Simulation summary

| Formula | Symmetry | System | Functional | Remark | ¹⁷O HFC principal value Aii (lowest in magnitude) [MHz] | ¹⁷O principal hyperfine coupling constant (middle by magnitude) [MHz] | Oxygen-17 hyperfine interaction tensor eigenvalue farthest from zero [MHz] | Core-polarisation term of the isotropic ¹⁷O HFCC [MHz] |
|---|---|---|---|---|---|---|---|---|
| HfZrO4 | Pc | La on Zr's site next to Ti on Hf's site, polar orthorhombic phase, Hf and Zr in alternate (001) planes, charge -2, spin 1/2, about C1 symmetry, nucleus: O with 1 Ti at 2.10 Å, 2 Zr at 2.13 to 2.26 Å and 1 Hf at 2.21 Å, 2.1 Å from the atom with the most spin | hybrid DFT (HSE06) | - | -0.52 | 3.94 | 4.81 | 0.21 |
| m-zirconia | - | defect pair of a fluorine-on-oxygen substitution and a hafnium-on-zirconium substitution, charge 0, spin 1/2, on the O site with 3 Zr at a mean 2.09 Å, about C1 symmetry, nucleus: O with 4 Zr at 2.14 to 2.28 Å, 2.21 Å from the atom with the most spin | hybrid DFT (HSE06) | - | 6.24 | 8.72 | -10.8 | 2.82 |
| monoclinic hafnium oxide | - | bismuth-on-hafnium substitution, charge 0, spin 1/2, about C1 symmetry, nucleus: O with 3 Hf at 2.11 to 2.24 Å and 1 Bi at 2.33 Å, 2.33 Å from the atom with the most spin | hybrid DFT (HSE06) | this charge is never the stable one | -20.1 | -20.1 | -52.3 | 8.53 |
| corundum (alumina) | - | defect pair of a carbon-on-oxygen substitution and a silicon-on-aluminum substitution, charge 0, spin 1/2, about C1 symmetry, nucleus: O with 3 Al at 1.88 to 1.98 Å and 1 Si at 1.92 Å, 2.66 Å from the atom with the most spin | hybrid DFT (HSE06) | - | -6.67 | -6.77 | -18.6 | 2.83 |
| hexagonal La2O3 | P-3m1 | N on O's site next to N on O's site, charge +1, spin 1/2, on the O site with 6 La at a mean 2.73 Å and the O site with 4 La at a mean 2.39 Å, about Cs symmetry, nucleus: O with 4 La at 2.35 to 2.43 Å, 4.96 Å from the atom with the most spin | hybrid DFT (HSE06) | this charge is never the stable one | -2.09 | -2.11 | -4.39 | 0.55 |
| 4H-silicon carbide | - | defect pair of a germanium-on-silicon substitution and an oxygen-on-carbon substitution, 4H polytype, charge +1, spin 1/2, on the hexagonal site of C and the quasi-cubic site of Si, about Cs symmetry, nucleus: O with 3 Si at 1.83 to 1.85 Å, part of the defect, 2.56 Å from the atom with the most spin | hybrid DFT (HSE06) | - | -178 | -179 | -214 | 6.64 |
| HfSiO4 | I41/amd | B on Si's site next to Si on Hf's site, charge 0, spin 1/2, about C1 symmetry, nucleus: O with 2 Si at 1.67 to 1.86 Å and 1 Hf at 2.24 Å, 2.48 Å from the atom with the most spin | hybrid DFT (HSE06) | a lower, rearranged state exists | -5.91 | -6.00 | -26.1 | 5.14 |
| magnesium oxide | - | defect pair of a sodium-on-magnesium substitution and a vacancy on the magnesium sublattice, charge 0, spin 3/2, about Cs symmetry, nucleus: O with 6 Mg at 2.07 to 2.14 Å, 5.83 Å from the atom with the most spin | hybrid DFT (HSE06) | - | 1.12 | 1.14 | -4.79 | 1.58 |
| monoclinic gallium oxide | - | cadmium-on-gallium substitution, charge 0, spin 1/2, on the Ga site with 6 O at a mean 2.00 Å, about C1 symmetry, nucleus: O with 2 Ga at 1.80 to 1.81 Å and 1 Cd at 2.11 Å, 3.19 Å from the atom with the most spin | hybrid DFT (HSE06) | - | -2.34 | -2.53 | -27.1 | 6.65 |
| alpha-quartz silica | - | defect pair of a sulfur-on-oxygen substitution and a sulfur-on-oxygen substitution, charge +1, spin 1/2, about C2 symmetry, nucleus: O with 2 Si at 1.60 to 1.62 Å, 3.08 Å from the atom with the most spin, mean of 2 alike | hybrid DFT (HSE06) | - | 0.21 | 1.29 | 1.47 | 0.14 |